1. monoclinic HfO₂ (space group P2₁/c), N_O, O site type: 4 × Hf at mean 2.20 Å, spin polarization 1 μB at q = 0 and 0 μB at q = -1, metastable minimum used for q = 0: DD-r2SCAN (remark: one charge is never the lowest (negative U); such values missed their lab check) vertical luminescence energy for conduction-band electron capture, initial defect charge 0 3.24 eV, vertical photoionisation energy for electron release from charge state -1 5.78 eV